Within r2SCAN meta-GGA, InBiSeS₂ [P2₁/m] is found to have a shear modulus μ of 15 GPa and an elastic modulus of 39 GPa.

Within r2SCAN meta-GGA, Zr4TaAl3 [I4/mcm] is found to have a net magnetization of 0.00 Bohr magnetons per atom.

Li₁₀SiP₂S₁₂ [P4₂mc] was studied in r2SCAN meta-GGA, where its conduction-band effective mass equals 0.59 m₀.

Within r2SCAN meta-GGA, the neutral V_N defect in ordered In₀.₀₆₂₅Ga₀.₇₅Al₀.₁₈₇₅N [I4̄3m] is found to have a change in total supercell magnetisation on introducing a vacancy of 0.87 μ_B.

Within r2SCAN meta-GGA, Ru₂NiBa₃O₉ [P6₃/mmc] is found to have a mass density of 6.73 g/cm^3, a decomposition energy (negative if stable) of -63 meV atom⁻¹ and an atomisation energy per atom of 5.34 eV/atom.

Pd₆TmSi₄ [P6̄m2] was studied in r2SCAN meta-GGA, where its formation energy from the elements equals -0.80 eV/atom.

The (111̄) surface plane of double perovskite FeCa₂SbO₆ was studied in r²SCAN+U, where its E_surf equals 1.40 J m-2.

GaSb [I4/mmm] was studied in r²SCAN+rVV10, where its volume equals 23.3 A^3/atom.